an O dangling bond (backed by two Hf) near the interface of amorphous HfO2 on monolayer MoS2, 1.5 Å into the amorphous HfO2 from interface 2, total charge 0, reaction: O-H + H′2 → O-H′ + HH′ | HISS (remark: one path at one site in one model; may include a change elsewhere in the stack; not checked against measurements) | energy of the initial state relative to the neutral passivated site alone and H2 in the gas 0.19 eV | energy of the transition state relative to the neutral passivated site alone and H2 in the gas 2.32 eV | energy of the final state relative to the neutral passivated site alone and H2 in the gas 0.47 eV
SiO<sub>2</sub> on Si(001), model 3, Si dangling bond (backed by three Si, a centre of the Pb family) near the interface, 0.9 Å into the Si from interface 1, total charge 0, reaction: Si-H + H′2 → Si-H′ + HH′ | HSE06 (remark: one path at one site in one model; this method missed its lab check) | energy of the initial state relative to the neutral passivated site alone and H2 in the gas 0.14 eV | energy of the transition state relative to the neutral passivated site alone and H2 in the gas 2.74 eV | energy of the final state relative to the neutral passivated site alone and H2 in the gas 0.28 eV